otherwise clean Si0.5Ge0.5(001)-2×1, strained to the lattice of Si (−2.0%), reaction H* + H* → H2(g) (recombinative desorption) at neighbouring atoms of two dimers in one row (Si-H and Ge-H), 2.36 nm² cell by RPBE//r2SCAN+rVV10 (remark: not checked against measurements; one random arrangement of the alloy) -> E_rxn to fully separated products 0.82 eV, reaction energy ΔE before by-product desorption, products adsorbed 1.14 eV
reaction chd* → cyclo[CH2CHCHCHCHCH]* + H* on Si-terminated Mo5Si3(110), chd: 1,3-cyclohexadiene by r2SCAN+rVV10//rev-vdW-DF2 (remark: not checked against measurements) -> energy of reaction with all species adsorbed separately 0.19 eV
Ta(110) with a terrace Cl coverage of 0.8 nm⁻², etch step *TaCl3 + *Cl → TaCl4(g) (the Ta is an adatom, and takes Cl from the terrace), in-plane supercell area: 1.23 nm2 by rev-vdW-DF2//r2SCAN+rVV10 (remark: not checked against measurements; its electronic state is in doubt) -> E_rxn to the adsorbed product state 0.71 eV
formation of adsorbed hydrogen and phosphorus atoms from adsorbed PH on silicon-terminated hexagonal MoSi2(10-11) by RPBE//rev-vdW-DF2 (remark: not checked against measurements) -> energy of reaction with all species adsorbed separately -0.69 eV
reaction Rh(Me-amd)(CO)2* + H* → Rh(CO)2* + HMe-amd* on Rh(111), HMe-amd: N,N'-dimethylacetamidine, Me-amd: N,N'-dimethylacetamidinate by optB88-vdW//rev-vdW-DF2 (remark: this method puts whole depositions too far uphill) -> energy of reaction with all species adsorbed separately -0.01 eV
bare Ru(0001), reaction [C2H2N3]H* + HfCl4 → [C2H2N3]HfCl3* + HCl at a full inhibitor layer of 1,2,4-triazole (bound by triazole → C2H3N3*; 3.8 per nm²), 1.57 nm² cell by optB88-vdW//r2SCAN+rVV10 (remark: not checked against measurements) -> overall reaction energy, separated reactants to separated products -0.60 eV
amorphous SiO2 surface bearing 4.1 OH groups per nm², reaction HCOOH → O2CH* + H* (by O-H scission, opening one of the surface's Si-O bonds), 1.45 nm² periodic slab model by ωB97M-V//r2SCAN+rVV10 (remark: not checked against measurements; one patch of a glass that a learned potential made; the slab has a lower form) -> ΔE_rxn (separated reactants → adsorbed products, surface annealed) -1.06 eV
CH3CH2OH(a) → CH3CHOH(a) + H(a) on the Ir(111) surface with a preadsorbed fluorine density of 11.6 atoms/nm², periodic surface cell of 1.03 square nanometres by RPBE//rev-vdW-DF2 (remark: not checked against measurements) -> energy of reaction with all species adsorbed separately 0.21 eV
amorphous Si3N4 with 4.3 NH2 and 4.3 NH per nm², etch step (*N)3Si(NH2) + HF(g) + H2O(g) → (*N)2SiF(NH2) + *NH + H2O(g) (HF breaking the Si-N back bond, with H2O as the proton's relay), at the Si that starts bonded to N at 1.72, N at 1.75, N at 1.77 and N at 1.77 Å, whose 1.77 Å bond breaks, 1.16 nm² cell by HSE06-D3(BJ)//r2SCAN+rVV10 with a ωB97M-V cluster correction (remark: not checked against measurements; its edge-sharing tetrahedra may be unusually reactive; one patch of a glass that a learned potential made; one site of one small amorphous model; the surface is metastable, as it has a lower form) -> overall reaction energy (isolated reactants to isolated products) -1.15 eV, adsorbed product complex energy with respect to the isolated reactants -1.56 eV, E_des of the gaseous product 0.41 eV
CCHCHCHCC* + O* → CCCHCHCC* + OH* on Mo(321) by rev-vdW-DF2 (remark: not checked against measurements) -> energy of reaction with all species adsorbed separately 0.65 eV
dissociation of adsorbed SiHCl3 into SiCl3* and H* on Si-terminated C54 TiSi2(111) by r2SCAN+rVV10//rev-vdW-DF2 (remark: not checked against measurements; an adsorbed state has a lower form, perhaps behind a barrier; a pose with a barely broken bond is lower) -> energy of reaction with all species adsorbed separately -0.66 eV
NH3(a) + Cl(a) → NH2(a) + HCl(a) on NbSi2(10-12) (Si-terminated) by rev-vdW-DF2 (remark: not checked against measurements) -> energy of reaction with all species adsorbed separately 0.84 eV
otherwise H-covered Si(001)-2×1, reaction SiHCl3(g) → SiHCl2* + Cl* (dissociative adsorption; SiHCl2 goes to the Si atom and Cl to the Sb atom) at the two atoms of one dimer (bare Si and bare Sb), 2.36 nm² cell by HSE06-D3(BJ)//r2SCAN+rVV10 with a ωB97M-V cluster correction (remark: not checked against measurements; other bonds change too; the surface rearranged as it relaxed) -> E_rxn (product vs. separated reactants) -0.04 eV
amorphous Ta2O5 surface bearing 4.7 OH groups per nm², reaction O-H* + Ru(EtCp)2 → O-Ru(EtCp)* + EtCpH (Ru(EtCp)2 = bis(ethylcyclopentadienyl)ruthenium) at a full inhibitor layer of aniline (bound by aniline + OH* → C6H6N* + H2O; 3.9 per nm²), less one molecule per cell,, 1.27 nm² periodic slab model by rev-vdW-DF2//r2SCAN+rVV10 (remark: not checked against measurements; one patch of a glass that a learned potential made; the slab has a lower form) -> adsorbed-product state energy with respect to the isolated reactants 0.40 eV, overall reaction energy, separated reactants to separated products 2.12 eV
the reaction CHCHCHCCH* → CHCHCH* + CHC* on Si-terminated MnP-type RhSi(011) (axes b < a < c) by r2SCAN+rVV10//rev-vdW-DF2 (remark: not checked against measurements) -> energy of reaction with all species adsorbed separately 0.08 eV
CCHCH2CH(O)CHC(ads) → CCHCH(O)CH2CC(ads) + H(ads) on the W(110) surface by RPBE//rev-vdW-DF2 (remark: not checked against measurements) -> energy of reaction with all species adsorbed separately -0.88 eV
cyclo[CH(SiH3)CHCHCHCH]* → cyclo[CH(SiH2)CHCHCHCH]* + H* on Si-terminated IrSi(011) (b < a < c) by optB88-vdW//rev-vdW-DF2 (remark: not checked against measurements) -> energy of reaction with all species adsorbed separately -1.19 eV
bare GaN(10-10) slab with one In replacing the nearest like top-layer atom that is not bonded to the active site, reaction NH3(g) → NH2* + H* (dissociative adsorption; NH2 goes to the Ga atom and H to the N atom) at two bonded surface atoms (bare Ga and bare N), 1.32 nm² simulation cell by ωB97M-V//r2SCAN+rVV10 (remark: not checked against measurements) -> E_rxn (product vs. separated reactants) -2.68 eV
reaction Al(dmap)Cl2* → Al(dmap)Cl* + Cl* on Al/Ni-terminated NiAl(110), dmap: 1-dimethylamino-2-propoxide by r2SCAN+rVV10//rev-vdW-DF2 (remark: this method puts whole depositions too far uphill; an adsorbate has partly split) -> energy of reaction with all species adsorbed separately 0.05 eV
GaN(0001) surface with spectator H adatoms away from the reaction site, reaction CH3* + H* → CH4(g) (recombinative desorption) at two neighbouring top atoms (B-CH3 and Ga-H), 75% H coverage of the top-layer atoms, lateral cell area 1.05 nm² by HSE06-D3(BJ)//r2SCAN+rVV10 (remark: not checked against measurements) -> E_rxn to fully separated products 1.55 eV, reaction energy ΔE before by-product desorption, products adsorbed 1.22 eV, desorption energy of the volatile product 0.33 eV
cyclo[C(CH2CH3)CH2CH2CH2CH]* → cyclo[C(CH2CH3)CH2CH2CHCH]* + H* on Ni/Si-terminated NiSi(111) by optB88-vdW//rev-vdW-DF2 (remark: not checked against measurements) -> energy of reaction with all species adsorbed separately -0.61 eV
elementary step HCO* + * → CO* + H* on RuAl(100) with Al termination by rev-vdW-DF2 (remark: not checked against measurements) -> energy of reaction with all species adsorbed separately 0.49 eV
non-crystalline Al3O3N, reaction Al-N + H2O → Al-OH + H-N of one molecule with one Al-N bond, attack at Al bearing 3 O and 1 N, at one 1.87 Å bond selected for a low-energy TS, leaving N attached to 4 Al with its other bonds at 87°, 116° and 129° to this one by rev-vdW-DF2 on r2SCAN+rVV10 geometries (remark: the same calculation in r2SCAN+rVV10 missed its lab check on reaction energies; a learned potential made the glass; other bonds change too; the search is unsure in glasses with a metal; the attacked bond doesn't fully break) -> ΔrE relative to the infinitely separated molecule and glass, negative if exoergic 0.41 eV
amorphous WO3 with 4.1 OH per nm² (a model of tungsten's native oxide), reaction OH* + BuSH → SBu* + H2O (BuSH = butanethiol), 1.46 nm² cell by rev-vdW-DF2//r2SCAN+rVV10 (remark: not checked against measurements; one patch of a glass that a learned potential made) -> overall reaction energy, separated reactants to separated products -0.10 eV
Ru(0001) surface covered by disordered RuO2 with 3.8 OH/nm² (Ru native-oxide model), reaction O-H* + Ru(tmm)(CO)3 → O-Ru(CO)3(tmm·H)* (Ru(tmm)(CO)3 = tricarbonyl(trimethylenemethane)ruthenium) at a full inhibitor layer of aniline (bound by aniline + OH* → C6H6N* + H2O; 3.8 per nm²), less one molecule per cell,, 1.57 nm² periodic slab model by r2SCAN+rVV10 (remark: not checked against measurements; one patch of a glass that a learned potential made; other bonds change too) -> adsorbed-product state energy with respect to the isolated reactants -0.41 eV
fluorinated α-Al2O3(0001), θ(F) = 15.3 nm⁻², ligand transfer F* + AlCl(CH3)2 → Cl* + AlF(CH3)2, which hands Cl to a top Al atom (originally bonded to 3 O and 3 F; already with 1 Cl in place of as many F), in-plane supercell area: 1.37 nm2 by r2SCAN+rVV10 (remark: not checked against measurements; a surface atom is also pulled from its site; the product has a lower form) -> overall reaction energy, separated reactants to separated products 2.17 eV, energy to desorb the gaseous product 1.63 eV
H-terminated Si(110) (one H per surface Si atom), etch step (*Si)(*SiH)2SiH + Cl2(g) → (*Si)(*SiH)2SiCl + HCl(g) (Cl2 replacing H), lateral cell size: 1.25 nm² by rev-vdW-DF2//r2SCAN+rVV10 (remark: not checked against measurements) -> overall reaction energy (isolated reactants to isolated products) -2.57 eV
non-crystalline HfO2, reaction Hf-O + NH3 → Hf-NH2 + H-O of one molecule with one Hf-O bond, attack at Hf 7-fold coordinated by O, leaving O 2-fold coordinated by Hf with a 113° bond angle, one 1.92 Å bond chosen for low TS and product energies by PBE0-D3(BJ) on r2SCAN+rVV10 geometries (remark: the same calculation in r2SCAN+rVV10 missed its lab check on reaction energies; a learned potential made the glass; other bonds change too; the search is unsure in glasses with a metal; the attacked bond doesn't fully break) -> ΔrE relative to the infinitely separated molecule and glass, negative if exoergic -0.54 eV
the reaction MoO2(NH)* → MoO(NH)* + O* on Mo/N-terminated β-Mo2N(001) by RPBE//rev-vdW-DF2 (remark: this method puts whole depositions too far uphill) -> energy of reaction with all species adsorbed separately 0.31 eV
reaction Al(Me-amd)(CH3)2* → Al(CH3)2* + Me-amd* on Al-terminated θ-CuAl2(001), Me-amd: N,N'-dimethylacetamidinate by rev-vdW-DF2 (remark: this method puts whole depositions too far uphill) -> energy of reaction with all species adsorbed separately 0.34 eV
fluorinated β-Ga2O3(010) with 11.6×10¹⁴ F/cm², ligand transfer F* + AlCl(CH3)2 → Cl* + AlF(CH3)2, which hands Cl to a top Ga atom (originally bonded to 3 F and 2 O; already with 2 Cl in place of as many F), in-plane supercell area: 1.37 nm2 by ωB97M-V//r2SCAN+rVV10 (remark: not checked against measurements; other bonds change too; the ligand ends on another atom; the surface is metastable, as it has a lower form) -> overall reaction energy, separated reactants to separated products -0.60 eV, energy to desorb the gaseous product 1.21 eV
bare Pt(111), reaction Mo(NtBu)2(NMe2)2 → C12H29MoN4* + H* (by C-H scission; Mo(NtBu)2(NMe2)2 = bis(tert-butylimido)bis(dimethylamido)molybdenum), 1.07 nm² cell by optB88-vdW//r2SCAN+rVV10 (remark: not checked against measurements; its electronic state is in doubt) -> adsorbed-product state energy with respect to the isolated reactants -3.41 eV